First-principles data

monoclinic HfO₂ (P2₁/c, No. 14), hydrogen-tungsten pair (Hᵢ–W_Hf), charge 0, spin 1/2, about C1 symmetry, nucleus: Hf with 7 O at 2.04 to 2.25 Å, 3.31 Å from the atom with the most spin; HSE06 (remark: hardly checked against measurements for such a metal; the isotropic part lacks core polarization); principal component of A(¹⁷⁷Hf) with the smallest absolute value: 6.50 MHz; intermediate-magnitude principal value of the ¹⁷⁷Hf hyperfine tensor: 6.90 MHz; ¹⁷⁷Hf A-tensor eigenvalue of largest magnitude: 7.75 MHz